## non-crystalline Ge-S-Se (34 at.% S and 26 at.% Se, balance Ge)
r2SCAN+rVV10 results
remark: a learned potential made the glass; this method failed its lab check; its conductivities tend to be low
Allen–Feldman thermal conductivity κAF at T = 600 K: 0.197 W/(m K)

## non-crystalline silicon lanthanum oxide (La/(Si+La) = 0.34)
r2SCAN+rVV10 results
remark: a learned potential made the glass; this method failed its lab check; its conductivities tend to be low
Allen–Feldman thermal conductivity κAF at T = 100 K: 0.353 W/(m K)
Allen–Feldman thermal conductivity κAF at T = 150 K: 0.465 W/(m K)
Allen–Feldman thermal conductivity κAF at T = 200 K: 0.542 W/(m K)
Allen–Feldman thermal conductivity κAF at T = 250 K: 0.598 W/(m K)
Allen–Feldman thermal conductivity κAF at T = 400 K: 0.700 W/(m K)
Allen–Feldman thermal conductivity κAF at T = 500 K: 0.737 W/(m K)

## non-crystalline silicon yttrium oxide (Y/(Si+Y) = 0.4)
r2SCAN+rVV10 results
remark: a learned potential made the glass; this method failed its lab check; its conductivities tend to be low
Allen–Feldman thermal conductivity κAF at T = 600 K: 0.859 W/(m K)

## non-crystalline hafnium tungsten oxide (Hf0.78W0.22O2.22)
r2SCAN+rVV10 results
remark: a learned potential made the glass; this method failed its lab check; its conductivities tend to be low
Allen–Feldman thermal conductivity κAF at T = 600 K: 0.803 W/(m K)